Simulation summary

When KTiOTe (Pmm2) is calculated with DFT (r2SCAN), the density of states N(E) averaged over approximately EF ± 0.2 eV is 0.193 states/eV per atom, the mean magnitude of the group velocity on the Fermi surface is 2.117 10⁵ m/s, the spin polarization near the Fermi level is 52.03 % and the largest local spin magnetic moment μ_spin is 0.925 μ_B.
We ran DFT-PBE on Be3CaO4 (I-42m) and found that its V/N is 8.9 A^3/atom.
We ran PBE+U on LiSrMn2F8 (I422) and found that its net magnetic moment μ is 0.00 μB/atom.
When MgAl (R-3m) (+1.5% uniaxial strain along [1-100]) is calculated with DFT-PBE, the density of states N(E) averaged over approximately EF ± 0.2 eV is 0.380 states/eV per atom, the mean magnitude of the group velocity on the Fermi surface is 12.77 10⁵ m/s, the elastic strain energy is 0.996 meV per atom and the uniaxial stress σ (positive in tension) is 1.113 GPa.
We ran vdW-DF-cx on PtNi3Ge4 (Pm) (+1.5% (001) biaxial strain) and found that its calculated electronic band gap is 0.00 eV.
We ran DFT (r2SCAN) on SnCd3Se3Te (Pm) (on the lattice of SnGe3Se3Te) and found that its density of states N(E) averaged over approximately EF ± 0.2 eV is 0.091 states/eV per atom.
We ran DFT-PBEsol on TiWTaC3 (C2/c) and found that its V/N is 10.3 A^3/atom.
When TeSe5 (C2) (ordered C2 structure with 33% unlike-atom pairs) is calculated with PBE+D3(BJ), the lattice parameter along the a axis is 14.19 Å, the b is 8.201 Å, the c-axis length is 5.287 Å, the crystallographic density Dx is 5.642 g/cm^3, the mean distance to the closest neighbouring atom is 2.490 Å and the conventional unit-cell parameter β is 90.12 deg.